Calculated properties

According to DFT (r2SCAN), a LaTh₂Ni(010) slab (Pnma, no. 62) (remark: on (010), next to Th) has a r2SCAN activation energy for CH₄ dissociation from the gas phase of 0.70 eV, a DFT-r2SCAN reaction barrier for CH₄ dissociation from the adsorbed molecular precursor of 0.80 eV and an ETS for CH₄ dissociation in r2SCAN of 0.70 eV.
According to DFT (r2SCAN), a Ni₆IrZn₃Ga₂(001) slab (P1, no. 1) (remark: on the NiIrZnGa side of (001), next to Ir) has a r2SCAN activation energy for CH₄ dissociation from the gas phase of 0.55 eV and an ETS for CH₄ dissociation in r2SCAN of 0.55 eV.